First-principles data

transition-state theory on optB88-vdW//r2SCAN+rVV10 (no better than guessing on published processes) run on bare Mo(110) versus methylated amorphous SiO2 (a model of SiOCH), with 2.8 Si-CH3 and 1.4 OH per nm², initial uptake of bis(ethylcyclopentadienyl)ruthenium after the inhibitor butanal (100 Pa; a layer with a one-molecule gap in each cell wherever it stays), precursor partial pressure 10 Pa (remark: r2SCAN+rVV10 missed its lab check on sticking probabilities; first steps on ideal surfaces, not a film's selectivity; one patch of a glass that a learned potential made; the slab may have a lower form; this approach missed its lab check on selectivity; uptake on Mo(110) may be too high; uptake on SiOCH may be too high) finished: base-10 logarithm of the uptake rate on Mo(110) relative to SiOCH at 250 °C = 0.3, base-10 logarithm of the uptake rate on Mo(110) relative to SiOCH at 350 °C = -0.5
HSE06 run on interstitial O2 in a-InGaZnO4 (cooling rate 3 K/ps), void-adjacent site where it sits as triplet O2 in charge state 0, neither O bonded to a metal, EF at the CBM, relative to O2 gas (remark: a learned potential made the glass; not checked against measurements, and a related check on crystals missed; without dispersion; one site in one model) finished: formation energy of the defect in the 0 charge state = 1.32 eV, formation energy of the defect in the -1 charge state = 0.61 eV, formation energy of the defect in the -2 charge state = 0.22 eV
rev-vdW-DF2 run on Si2H6(a) → 2 SiH3(a) step on a tetragonal MoSi2(112) slab with Si termination (remark: DFT didn't follow the whole path) finished: Si–Si distance at the transition state (breaking bond) = 2.58 Å, magnitude of the TS imaginary frequency with the slab atoms held fixed = 172 cm⁻¹, total net Bader charge of the adsorbed species in the TS geometry = 0.05 e, ΔZPE‡ (forward) = -0.03 eV
PBEsol + Landauer transport run on CsCl-type RuAl Σ9 (221)[1-10] symmetric tilt grain boundary with interstitial B, segregant areal density 1.25 nm^-2 (remark: the same calculation in r2SCAN missed its lab check on pure metals' clean boundaries; may not be converged) finished: ΔγGB (specific resistance change from the clean GB) = 0.126 fΩ m², RA = 0.945 fΩ m², mean probability of electron backscattering at the interface = 56.6 %, Landauer conductance per unit area = 0.5985 ×10¹⁵ S/m²
PBEsol on HSE06 geometries run on zinc-blende SiGe (F-43m), Cu on Si's site, an ordered alloy, charge -2, spin 1/2, about Cs symmetry, nucleus: Ge with 1 Cu at 2.32 Å and 3 Si at 2.37 to 2.42 Å, 3.72 Å from the atom with the most spin, mean of 2 alike finished: N↑ − N↓ in the atom's Voronoi cell = 0.053 electrons
GGA-PBEsol run on (0001) surface of β-Si3N4 bearing 6.0 NH2 and 6.0 NH per square nanometer, band of the N-H stretch of hydrogen-bonded NH2 bonded to Si (one mode per cell) at the reacting site after the step N-H* + Hf(NEtMe)4 → N-Hf(NEtMe)3* + HNEtMe, 1.5 nm² supercell (remark: such values missed their lab check in r2SCAN+rVV10; the product may have lower forms) finished: harmonic vibrational wavenumber ν̃ = 3254 cm⁻¹
PBE0-D3(BJ) on r2SCAN+rVV10 geometries run on Si44O66 model of amorphous SiOₓ with x = 1.5, reaction Si-Si + H2O → Si-OH + H-Si of one molecule with one Si-Si bond, at one 2.41 Å bond picked for a low transition state, with the attacked Si bonded to 2 O and 2 Si, and the leaving Si to 4 Si at angles of 97°, 118° and 121° to the bond (remark: the same calculation in r2SCAN+rVV10 missed its lab check on reaction energies; the glass is a bond-switching model) finished: energy change on reaction, starting from the free gas and the gas-free glass (negative when favoured) = -0.21 eV
r²SCAN run on Si-I, substitutional scandium impurity (Sc(Si)), spin magnetic moments of 1 and 0 μB in charge states 0 and -1, respectively (remark: such energies were too low in their lab check) finished: classical (Franck-Condon) emission energy for radiative electron capture at charge 0 = 0.40 eV, vertical excitation energy from the VBM to the defect level, initial charge state 0 = 0.37 eV
r2SCAN+rVV10 run on H adsorbed on clean Cu(110), coverage 22.3 nm⁻², surface unit cell of 0.72 nm² finished: average Bader charge, before surface modification, on surface Cu atoms that receive 2 added H = -0.01 e, avg. Bader partial charge, surface Cu carrying 2 added H, after modification = 0.17 e, pre-modification average Cu–Cu back-bond distance (bonds that remain unbroken) at surface Cu sites that bind 2 added H = 2.509 Å, post-modification average Cu–Cu back-bond distance (unbroken bonds) at surface Cu sites with 2 added H = 2.544 Å
r2SCAN+rVV10 run on Br_Se in free-standing monolayer 1T-HfSe2 (remark: depends on the cell's size; not checked against measurements) finished: neutral defect formation energy (solid bromine and solid selenium references) = 0.13 eV
r2SCAN+rVV10 run on wurtzite AlN containing 16.7 at.% lutetium relative to total cations, (0001) epitaxial film, 0% biaxial strain, alloy modeled by one Al40Lu8N48 SQS finished: mean in-plane Born effective charge of Al (plane normal to c) = 2.58 e, mean Z*∥(Al), parallel to c = 2.71 e, mean in-plane Born effective charge of Lu (plane normal to c) = 2.84 e, mean Z*∥(Lu), parallel to c = 3.16 e, mean in-plane Born effective charge of N (plane normal to c) = -2.63 e, mean Z*∥(N), parallel to c = -2.79 e
PBE0-D3(BJ) on r2SCAN+rVV10 geometries run on porous organosilicate glass (SiCOH) with a CH3:Si ratio of 2:3 (Si27C18O45H54 model), one CO2 molecule, bottleneck geometry for a single cell: centre to nearest atom of the empty glass 2.25 Å, shortest guest–glass separation O···H 2.63 Å (remark: not checked against measurements; the glass is a bond-switching model; the gas only turns or shifts at the saddle; the top is approximate, as no saddle converged) finished: bottleneck energy of the easiest permeation path through the glass, relative to the permeant in vacuum = -0.19 eV, diffusion energy barrier ΔE_diff (top of the easiest pathway through the glass, with the lowest-energy site as zero) = 0.21 eV